Calculated properties

Formula; System; Functional; Remark; Energy relative to the bulk rutile (P42/mnm) phase [meV per cation]
substrate-free TiO2 film (tetragonal rutile, P42/mnm) with (001) orientation and 10 layers of cations; relaxed in-plane lattice parameters, as-cut surface areas, clean surfaces; r2SCAN on r2SCAN+rVV10 geometries; "not checked against measurements; these methods wrongly put other TiO2 phases below rutile"; 376.9